{"formula": "ZnSnO3", "sg": "#155", "case": "-3.6% isotropic strain within the (0001) plane", "xc": "PBE", "average electron effective mass [mₑ]": 0.19}
{"formula": "InGaO3", "sg": "#148", "case": "[1-100]–[11-20] shear strain: +1.12%", "xc": "LDA", "average electron effective mass [mₑ]": 0.16}
{"formula": "HfGe3O8", "sg": "#10", "case": "using the HfTi3O8 cell parameters", "xc": "PBE", "average electron effective mass [mₑ]": 0.20}
{"formula": "ordered K0.5Na0.5Cl", "sg": "#164", "case": "+1.5% biaxial (0001) strain at constant perpendicular cell length", "xc": "rev-vdW-DF2", "average electron effective mass [mₑ]": 0.42}
{"formula": "ScBi2FeO6", "sg": "R3", "case": "+1% biaxial strain in the (0001) plane", "xc": "PBE+U", "remark": "doubtful", "average electron effective mass [mₑ]": 4.28}
{"formula": "InS", "case": "two-dimensional structure, uniaxial ΔL/L_0 = -0.8% along the in-plane direction orthogonal to a shortest lattice vector", "xc": "PBEsol+D3(BJ)", "average electron effective mass [mₑ]": 0.24}
{"formula": "ordered HfS1.2Se0.8", "sg": "#8", "case": "-2% isotropic strain within the (001) plane", "xc": "rev-vdW-DF2", "remark": "doubtful", "average electron effective mass [mₑ]": 0.43}
{"formula": "ordered Si0.5Ge0.5O2", "sg": "#14", "xc": "LAK", "average electron effective mass [mₑ]": 0.36}
{"formula": "La2Sn2O7", "sg": "#227", "case": "-4.5% isotropic strain within the (001) plane", "xc": "PBEsol", "average electron effective mass [mₑ]": 0.37}
{"formula": "ordered Hf0.5Zr0.5O2", "sg": "#7", "xc": "PBE", "average electron effective mass [mₑ]": 1.40}
{"formula": "KSbF6", "sg": "#132", "xc": "WC", "average electron effective mass [mₑ]": 1.14}
{"formula": "Cd6S5Se", "sg": "#156", "xc": "GLLB-SC", "average electron effective mass [mₑ]": 0.16}